Simulation summary

When Pd on Si's site in ZrSiO4 (I41/amd) is calculated with DD-RSH-CAM, the d_min(Pd–O), q = -4 is 1.97 angstrom and the palladium displacement from the lattice site in the -4 charge state is 0.83 angstrom.